{"compound": "Ag₃HfF₇", "space_group": "Cm", "method": "SevenNet-0 (machine-learned potential)", "remark": "without LO-TO splitting", "top optical phonon [cm⁻¹]": 517}
{"compound": "KHf₂N₃", "space_group": "P3̄m1", "method": "PET-OMat-S (machine-learned potential)", "lowest optical phonon at the zone centre (negative if imaginary) [cm⁻¹]": 63.01, "mean lattice thermal conductivity at 300 K [W/(m K)]": 13.77, "lattice thermal conductivity across the c axis at 300 K [W/(m K)]": 18.64, "lattice thermal conductivity along the c axis at 300 K [W/(m K)]": 4.024, "mean lattice thermal conductivity at 300 K with a single isotope of each element [W/(m K)]": 14.10}